YFI₂ [P6₃/mmc, No. 194] was studied in r²SCAN+D3(BJ), where its formation energy equals -2.76 eV per atom.
Within rVV10, Ga₂Si₄O₁₁ [P-1, No. 2] is found to have a formation energy of -2.54 eV per atom.
Mo₃N [R-3c, No. 167] was studied in DFT (PBEsol), where its formation energy equals -0.30 eV per atom.
ordered Sn₀.₁Si₀.₄Ge₀.₅ [Imm2, No. 44] was studied in vdW-DF3-opt1 (remark: doubtful: it includes the strain energy of another functional's geometry), where its formation energy equals 0.04 eV per atom.
Within RPA@r²SCAN, InB2P2Sb [P3m1] is found to have a formation energy of 0.15 eV per atom.
Within N12, CaZnSn [C2/m, No. 12] is found to have a formation energy of -0.41 eV per atom.
LiCaRuGa₃ [R3m, No. 160] was studied in DFT (PBEsol), where its formation energy equals -0.38 eV per atom.
BeSiP2 [I-42d] was studied in r²SCAN+D3(BJ) (remark: doubtful: it includes the strain energy of another functional's geometry), where its formation energy equals -0.45 eV per atom.